Computed values

Task: estimate the HSE06-D3(BJ)//r2SCAN+rVV10 result for the etch step (*O)3Si(OCH3) + HCl(g) → (*O)2SiCl(OCH3) + *OH (HCl breaking the Si-O back bond) on α-cristobalite SiO2(101) with 4.9 OCH3 per nm² (1.63 nm² cell).
Answer: calculated Eg of the thin slab before reaction, surface states included 6.95 eV, slab valence band maximum (VBM) including surface states, relative to vacuum, before reaction -7.59 eV, lowest unoccupied level of the slab relative to the vacuum level before reaction -0.64 eV, calculated band gap of the thin slab at the transition state, including surface states 6.70 eV and calculated HOMO–LUMO gap of the thin slab with the reaction products adsorbed, including surface states 6.87 eV